Simulation summary

formula	system	theory	remark	shortest bond length Si-Co [Å]	longest bond length Si-Co [Å]	shortest bond length Si-Si [Å]	longest bond length Si-Si [Å]	bond length Si-W (to the adsorbate) [Å]
bare CoSi2(111), ending in a Si-Co-Si trilayer	surface Si atom (bonded to 3 Co and 3 Si, and to W of the adsorbate; level with the adsorbate-free surface's top heavy atom) beside reacted WCl6 (split into Cl5W (on Co and Si) and Cl (on Si)), coverage 0.91 per nm²	r2SCAN+rVV10	other products may be lower	2.23	2.24	2.58	2.61	2.97